Simulation summary

* monoclinic SnO2 in Cc: HSE06 computed band gap Eg 3.9 eV; vs experiment: SnO2 (P42/mnm): band gap = 3.6 eV (bulk)
* half-Heusler MgCuSb: LDA computed band gap Eg 0.0 eV
* tetragonal YZr2Au in P4mm: HSE06 computed band gap Eg 0.0 eV
* rhombohedral SnGe3S2Se2 in R3m: r2SCAN (remark: doubtful: it relaxed to a cell whose proportions differ from the given one's by over 8%) computed band gap Eg 0.3 eV
* OsGa in Pm-3m: r2SCAN+SOC computed band gap Eg 0.0 eV
* rhombohedral SrAuH3 in R3m, fixed BaAuH3 cell: HSE12s computed band gap Eg 1.9 eV
* orthorhombic Mg4SeTe3 in Cmmm: HSE06 computed band gap Eg 0.9 eV
* K4SiGeP4 in I222: ωB97X computed band gap Eg 6.3 eV
* cubic ErPtSb in F-43m: HSE12 (remark: doubtful) computed band gap Eg 0.8 eV
* CaAg3B in P-6m2, on the lattice of CaPt3B: vdW-DF-C09 computed band gap Eg 0.0 eV
* BaSiF6 in Fm-3m: LDA computed band gap Eg 6.9 eV
* rhombohedral TiHf4 in R-3m, fixed TiTa4 cell: HSE06 computed band gap Eg 0.0 eV